- Al2InSb4Ti [I-4, tetragonal]: LAK net moment 0.12 μB/atom
- AlCuNiTi [F-43m, cubic]: optB86b-vdW volume 13.0 Å³/atom
- Nb2RhV [P4/mmm, tetragonal], +4.5% equibiaxial strain in (001): revTPSS volume 16.4 Å³/atom
- NbSi4TiZr2 [Pm, monoclinic]: DFT-PBEsol density of states within about 0.2 eV of the Fermi level 0.436 states/eV per atom, shear modulus (Hill average) 101.7 GPa, Young's modulus (Hill average) 252.3 GPa, Poisson's ratio (Hill average) 0.241, longitudinal speed of sound in a polycrystal 7.271 km/s, transverse speed of sound in a polycrystal 4.249 km/s